Simulation summary

Sr₂CuO₂I₂ [I4/mmm, tetragonal] by DFT-HSE06 → theoretical 1L band gap 2.30 eV
LiPd(IO3)4 [P-1] by DFT-HSE06 → theoretical 1L band gap 2.43 eV